formula, case, theory, remark, result
surface reaction AlI₄* → AlI₃* + I* on aluminum-terminated D023-ZrAl₃(110), -, RPBE//rev-vdW-DF2, "no saddle, as the path falls straight to the products", energy of the proposed path's top above the adsorbed reactant 0.40 eV
the reaction MoBr3* → MoBr2* + Br* on Mo/Si-terminated tetragonal MoSi2(110), -, r2SCAN+rVV10//rev-vdW-DF2, "the same calculation in rev-vdW-DF2 missed its lab check; no saddle, and the path may rise further; the top lies below the separated reactants or products", energy of the proposed path's top above the adsorbed reactant -0.20 eV
SiI₂N(CH₃)₂* → SiIN(CH₃)₂* + I* on Si-terminated HfSi(210) (b < c < a), -, optB88-vdW//rev-vdW-DF2, "the same calculation in rev-vdW-DF2 missed its lab check; no saddle, as the path falls straight to the products", energy of the proposed path's top above the adsorbed reactant 0.09 eV
reaction SiH₃CH₃* → SiH₂CH₃* + H* on Si-terminated NbSi₂(101̄2) precovered with 7.8 CH₃O per nm², 1.53 nm² cell, optB88-vdW//rev-vdW-DF2, "the same calculation in rev-vdW-DF2 missed its lab check on clean surfaces' barriers; the surface itself rearranges; an adsorbed state may be short-lived; the layer rearranges into a higher form than its reference, and a lower one may exist; the barrier may be far too high, as the top wasn't joined to the reactant; no saddle, as the path falls straight to the products", energy of the proposed path's top above the adsorbed reactant 1.30 eV; energy of the proposed path's top above the separately adsorbed products 0.60 eV